[r²SCAN] Ti3TaSiB7 in Cmcm: volume = 9 Å³/atom